According to GFN1-xTB (tight binding), rhombohedral ordered Ga0.4Al0.6P0.6As0.4 in R3m has an elastic constant C44 of 29.59 GPa.